Q: What does HSE06 hybrid DFT give for H-decorated O vacancy near the interface of amorphous HfO2 on amorphous In3GaZn2O8 (2.0 Å into the amorphous HfO2 from interface 1) (remark: one site in one model; one charge is only metastable; the passivant doesn't stay bonded at the defect; its depth differs with its charge; this method missed its lab check)?
A: The transition level above valence band of amorphous In3GaZn2O8 (+3/+1) is 2.80 eV.

Q: What does TASK give for missing O atom near the interface of amorphous Al2O3 with amorphous In3GaZn2O8 (6.7 Å into the amorphous In3GaZn2O8 from interface 2, at a site bonded to 4 In) (remark: one site in one model; the glass itself may hold the carrier; the defect moves or rebonds away from this site; not converged with the cell's size; a lower structure may be missing; the same calculation in HSE06 missed its lab check)?
A: The transition level above valence band of amorphous In3GaZn2O8 (+2/0) is 1.90 eV.